Calculated properties

| Compound | System | Method | Remark | Result |
|---|---|---|---|---|
| amorphous Ga-Zn oxide (Ga:Zn = 1:1) | O atom (bonded to 1 Ga and 3 Zn; 2.97 Å from the defect) at an O vacancy holding one H (charge +1; as H on metal; the missing O was bonded to 1 Ga and 3 Zn; nearest metals Zn at 1.7 Å, Zn at 1.8 Å, Zn at 2.6 Å, Ga at 3.2 Å and Ga at 3.2 Å) | HSE06 on r2SCAN geometries | such values missed their lab check; a learned potential made the glass; includes a lasting rearrangement of the glass | oxygen-17 quadrupolar coupling C_Q 1.72 MHz |
| amorphous InGaZnO4 of low density (5.53 g/cm³) | O atom (bonded to 1 Ga and 3 Zn; 3.91 Å from the defect) at an O vacancy (charge +2; the missing O was bonded to 1 In, 1 Ga and 1 Zn; nearest metals Ga at 2.0 Å, Zn at 2.1 Å, In at 2.3 Å, Ga at 2.6 Å and Ga at 3.3 Å) | r2SCAN | such values missed their lab check; a learned potential made the glass; includes a lasting rearrangement of the glass | oxygen-17 quadrupolar coupling C_Q -3.90 MHz; η (EFG) 0.41 |
| amorphous In-Ga-Zn-O (In:Ga:Zn = 2:1:1) | O atom (bonded to 4 In; 2.41 Å from the defect) at an O vacancy (charge +2; the missing O was bonded to 3 In and 1 Zn; nearest metals In at 2.2 Å, In at 2.2 Å, In at 2.4 Å, Zn at 2.9 Å and In at 3.6 Å) | HSE06 on r2SCAN geometries | such values missed their lab check; a learned potential made the glass; includes a lasting rearrangement of the glass | oxygen-17 quadrupolar coupling C_Q 4.05 MHz |
| amorphous In-Ga-Zn oxide (In:Ga:Zn = 5:1:6) | O atom (neighbours Zn at 1.95 Å (which has 4 O), Zn at 1.99 Å (4 O), Zn at 2.11 Å (5 O), In at 2.16 Å (6 O); 3.24 Å from the defect) at an O vacancy holding one H (charge +1; as H on metal; the missing O was bonded to 2 In and 2 Zn; nearest metals Zn at 2.2 Å, In at 2.2 Å, Zn at 2.6 Å, Zn at 2.6 Å and In at 2.7 Å) | HSE06 on r2SCAN geometries | such values missed their lab check; a learned potential made the glass | oxygen-17 quadrupolar coupling C_Q 3.55 MHz; η (EFG) 0.56 |
| amorphous In-Ga-Zn oxide (In:Ga:Zn = 2:3:1) | O atom (bonded to 1 In, 2 Ga and 1 Zn; 2.69 Å from the defect) at an O vacancy holding one H (charge +1; as H on metal; the missing O was bonded to 1 In and 2 Ga; nearest metals Ga at 1.7 Å, In at 2.0 Å, Ga at 2.8 Å, Ga at 2.9 Å and Ga at 3.3 Å) | r2SCAN | such values missed their lab check; a learned potential made the glass | oxygen-17 quadrupolar coupling C_Q 3.22 MHz; η (EFG) 0.55 |
| amorphous In-Zn mixed oxide with a molar In-to-Zn ratio of 1:1 | O atom (bonded to 4 In; 3.08 Å from the defect) at interstitial H (charge -1; as H on metal; nearest metals In at 2.0 Å, In at 2.0 Å, Zn at 2.8 Å, In at 2.9 Å and In at 3.8 Å) | HSE06 on r2SCAN geometries | such values missed their lab check; a learned potential made the glass; usually not the lowest form at this charge | oxygen-17 quadrupolar coupling C_Q 1.15 MHz |
| amorphous In-Ga mixed oxide with a molar In-to-Ga ratio of 3:1 | O atom (bonded to 1 In and 2 Ga; 2.74 Å from the defect) at interstitial H (charge -1; as a hydroxyl; nearest metals In at 2.6 Å, Ga at 2.8 Å, Ga at 2.8 Å, In at 2.9 Å and Ga at 3.0 Å) | LAK on r2SCAN geometries | such values missed their lab check; a learned potential made the glass; it may ionize in a larger cell; metals trap two of the electrons, and in HSE06 such forms are almost never as stable as charge +1 | oxygen-17 quadrupolar coupling C_Q -3.63 MHz |
| amorphous In-Ga-Zn-O (In:Ga:Zn = 2:1:2) | O atom (bonded to 1 In, 1 Ga and 2 Zn; 3.05 Å from the defect) at an O vacancy (charge 0; the missing O was bonded to 1 In, 1 Ga and 1 Zn; nearest metals Ga at 1.6 Å, Zn at 1.6 Å, In at 2.0 Å, In at 3.5 Å and Ga at 3.6 Å) | HSE06 on r2SCAN geometries | such values missed their lab check; a learned potential made the glass | oxygen-17 quadrupolar coupling C_Q 2.86 MHz |